{"compound": "Ta9Nb2", "space_group": "C2/m", "system": "(100) slab, 7.7 Å film", "method": "HSE12", "theoretical E_gap [eV]": 0.00}
{"compound": "CuAu-ordered CuInS2", "space_group": "P-4m2", "system": "point defect O(S), 1 in 16", "method": "r²SCAN", "unit-cell parameter a [angstrom]": 3.902, "lattice constant c [angstrom]": 5.434, "average distance from the dopant site to its 4 nearest neighbors [angstrom]": 2.172, "change in average atomic volume [%]": -2.490}
{"compound": "WRu2Zn", "space_group": "Fm-3m", "system": "(110) slab, 8.6 Å film", "method": "PET-OMat-S (machine-learned potential)", "surface energy per unit area [J/m²]": 2.45}
{"compound": "Cd4HgSeTe4", "space_group": "Cm", "system": "(010) slab, 4.5 Å film", "method": "HISS", "remark": "doubtful: it includes the strain energy of another functional's geometry", "surface energy per unit area [J/m²]": 0.20}